{"formula": "RuCuAl3", "sg": "I4mm, no. 107", "xc": "DFT (PBEsol)", "reflectivity at 589 nm [%]": 47.84, "real part of the complex refractive index at 589 nm": 3.228, "k at 589 nm": 2.623, "k at 193 nm": 2.559}
{"formula": "Li2BaSiO4", "sg": "I-42m, no. 121", "xc": "evGW@r2SCAN", "energy at which optical absorption first reaches 10 per micrometre [eV]": 8.953, "reflectivity at 589 nm [%]": 5.942, "real part of the complex refractive index at 589 nm": 1.645, "k at 589 nm": 0.000, "real part of the complex refractive index at 193 nm": 1.784, "k at 193 nm": 0.000}
{"formula": "Sn2BiAsSe2S3", "sg": "Cm, no. 8", "xc": "DFT (PBEsol)", "remark": "doubtful", "k at 589 nm": 3.375}
{"formula": "NbMn8Fe3", "sg": "P3m1, no. 156", "xc": "DFT (r2SCAN)", "remark": "doubtful: it relaxed to a cell whose proportions differ from the given one's by over 8%", "density of states N(E) averaged over approximately E_F ± 0.4 eV [states/eV per atom]": 0.754, "spin polarisation near the Fermi level [%]": -20.98, "G_VRH [GPa]": 78.12, "E_VRH [GPa]": 174.4, "elastic constant C11 [GPa]": 171.4, "elastic constant C12 [GPa]": 8.76}
{"formula": "Ti3Mo", "sg": "Imma, no. 74", "xc": "DFT (PBEsol)", "computed band gap [eV]": 0.00}
{"formula": "SrMoS3", "sg": "Pm-3m", "case": "at 1.5 GPa", "xc": "DFT (r2SCAN)", "a [Å]": 4.729, "crystal density [g/cm3]": 4.394, "mean distance to the closest neighbouring atom [Å]": 2.560, "d_min(Mo–first shell) [Å]": 2.364, "longest Mo–neighbour distance in the first coordination sphere [Å]": 2.364, "(V − V_0)/V_0 [%]": -1.505}
{"formula": "Ge", "sg": "P4_32_12, no. 96", "xc": "revPBE0", "computed min. direct gap [eV]": 1.622, "median of the energy distribution of optical transitions [eV]": 3.558}
{"formula": "TaNb2Ni2Al7", "sg": "Cm, no. 8", "case": "-1.5% [010] uniaxial strain", "xc": "hybrid DFT (HSE06)", "computed band gap [eV]": 0.00}
{"formula": "TiAu3", "sg": "Pmmn, no. 59", "xc": "MACE-MPA-0 (machine-learned potential)", "V/N [Å³/atom]": 17.3}
{"formula": "ordered Cs0.5K0.5CuC2", "sg": "P4/mmm, no. 123", "case": "ε_biax = +0.5% in the (001) plane", "xc": "hybrid DFT (HSE06)", "computed min. direct gap [eV]": 3.117}
{"formula": "KGeVCl6", "sg": "C2, no. 5", "case": "AFM ↑↓↑↓", "xc": "DFT (PBEsol)", "mean distance to the closest neighbouring atom [Å]": 2.475}
{"formula": "Cu8Ga", "sg": "I4/mmm, no. 139", "xc": "SevenNet-0 (machine-learned potential)", "minimum optical phonon frequency ω_min at the Γ point (imaginary modes negative) [1/cm]": 111.5}